Computed values

DD-RSH-CAM with spin-orbit coupling gives Mg3SeS2 (P-3m1) a theoretical lowest direct band-to-band transition energy minus band gap in DD-RSH-CAM of 0.87 eV.